{"formula": "reaction Ru(EtCp)2* → Ru(cyclo[C(CHCH3)CHCHCHCH])(EtCp)* + H* on Al-terminated RuAl(100) precovered with 2.5 CH3 per nm²", "case": "1.61 nm² cell", "xc": "rev-vdW-DF2", "remark": "this method missed its lab check on clean surfaces' barriers; any barrier to entering the layer is left out", "energy of the transition state relative to the gas-phase reactant [eV]": 0.24}
{"formula": "surface reaction MoO₂Br₂_ad → MoO₂Br_ad + Br_ad on Si-terminated MoSi₂(112) (tetragonal phase) in the presence of 5.6 coadsorbed I per nm²", "case": "1.24 nm² cell", "xc": "RPBE//rev-vdW-DF2", "remark": "the surface itself rearranges; the layer rearranges into a higher form than its reference, and a lower one may exist; the search may have missed a lower arrangement of the layer", "energy of the transition state relative to the gas-phase reactant [eV]": 1.68, "energy of the transition state less that on the clean surface, both relative to the gas [eV]": 3.00}
{"formula": "surface Co(CH₂CHCH₂)(CO)₃ splitting into Co(CH₂CHCH₂)(CO)₂ and CO, all adsorbed, on Co/Si-terminated CoSi(100) precovered with 2.6 N(CH₃)₂ per nm²", "case": "1.56 nm² cell", "xc": "RPBE//rev-vdW-DF2", "energy of the transition state relative to the gas-phase reactant [eV]": 0.73}
{"formula": "surface reaction WCl₆_ad → WCl₅_ad + Cl_ad on Si-terminated WSi₂(112) (tetragonal phase) in the presence of 4.8 coadsorbed I per nm²", "case": "1.24 nm² cell", "xc": "RPBE//rev-vdW-DF2", "remark": "the saddle has no imaginary mode on a rigid slab; the layer rearranges into a higher form than its reference, and a lower one may exist", "energy of the transition state relative to the gas-phase reactant [eV]": 1.53}
{"formula": "reaction Ru(C2H5)Cp(CO)2* → Ru(cyclo[CCHCHCHCH])(C2H5)(CO)2* + H* on Ru(10-15) precovered with 8.9 CO per nm²", "case": "1.69 nm² cell", "xc": "rev-vdW-DF2", "remark": "this method missed its lab check on clean surfaces' barriers; the barrier may be far too high, as the path may not begin at the reactant's lowest pose; any barrier to entering the layer is left out", "energy of the transition state relative to the gas-phase reactant [eV]": -1.22}
{"formula": "O₂ dissociation (O₂* → 2 O*) on Rh(211) with 1.7 preadsorbed Cp ligands per nm²", "case": "1.78 nm² cell", "xc": "optB88-vdW//rev-vdW-DF2", "remark": "the same calculation in rev-vdW-DF2 missed its lab check on clean surfaces' barriers; the search may have missed a lower arrangement of the layer; any barrier to entering the layer is left out", "energy of the transition state relative to the gas-phase reactant [eV]": -2.25}
{"formula": "the reaction (CH3)2NNH2* → CH3N(CH2)NH2* + H* on Mo(110) precovered with 1.7 PhEt per nm²", "case": "1.75 nm² cell, PhEt: ethylbenzene", "xc": "rev-vdW-DF2", "remark": "this method missed its lab check on clean surfaces' barriers; the search may have missed a lower arrangement of the layer; any barrier to entering the layer is left out", "energy of the transition state relative to the gas-phase reactant [eV]": -0.96}
{"formula": "TaCl₅(ads) → TaCl₄(ads) + Cl(ads) on TaSi₂(101̄2) (Si termination, Ta precoverage 17.7 nm⁻²)", "case": "1.53 nm² cell", "xc": "rev-vdW-DF2", "remark": "this method missed its lab check on clean surfaces' barriers; the layer has a lower arrangement that the search missed; the surface itself rearranges", "energy of the transition state relative to the gas-phase reactant [eV]": -5.93, "energy of the transition state less that on the clean surface, both relative to the gas [eV]": -4.40}